bare Cu2O(111), surface Cu atom (bonded to 2 O, and to Si of the adsorbate; 0.3 Å below the adsorbate-free surface's top heavy atom) beside reacted Si2H6 (split into SiH3 (on Cu and O) and SiH3 (on Cu)), coverage 0.81 per nm²; PBEsol ΔSCF on r²SCAN+rVV10 geometries (remark: its lab check passed, but had no case like this; another termination may be more stable; the surface is metastable, as it has a lower form; includes a rearrangement of the slab; its calibration, in a metal, may not carry over; other products may be lower; less sure for a transition metal in a compound); Cu 2p3/2 BE (vs. E_vac of the adsorbate-free surface, one-point calibration to experiment) 937.77 eV
clean Cu(100), surface Cu atom (bonded to 8 Cu, and to 2 Si of the adsorbate; 0.1 Å above the adsorbate-free surface's top heavy atom) beside reacted Si2H6 (split into 2 × SiH3 (on Cu)), coverage 0.99 per nm²; r²SCAN ΔSCF on r²SCAN+rVV10 geometries (remark: its lab check passed, but had no case like this; other products may be lower); BE(Cu 2p3/2) relative to the Fermi edge with single-line experimental calibration 933.20 eV; XPS chemical shift of Cu 2p3/2 from the substrate component 0.40 eV; Cu 2p3/2 initial-state shift vs. the substrate line 0.43 eV; final-state contribution to the Cu 2p3/2 core-level shift relative to the substrate peak -0.03 eV